* monoclinic zirconia, silver-on-zirconium substitution, charge 0, spin 1/2, about C1 symmetry, nucleus: Zr with 7 O at 2.05 to 2.29 Å, 2.12 Å from the atom with the most spin: PBEsol on HSE06 geometries (remark: a lower, rearranged state exists) quadrupolar coupling constant of ⁹¹Zr -17.6 MHz, net spin within the atom's Voronoi cell -0.007 electrons